First-principles data

formula  space group  theory  theoretical lowest direct bandgap [eV]
Ba$_{2}$Br$_{6}$RbTl  No. 146  HSE06  5.254